First-principles data

monoclinic trifluorophosphine [No. 8]
functional: BSE on r2SCAN
P K-edge linear dichroism: 1.83 Mb
BSE core-exciton binding energy of the first P K-edge peak: 6.9 eV